Calculations on lanthanum substituting for barium (La(Ba)) in double perovskite Ba2MgO6W (#225) (at the defect's most favorable μ limit) with r2SCAN with HSE06 band edges (remark: further charges may be stable) yield a formation energy for EF in the middle of the band gap of -1.12 eV.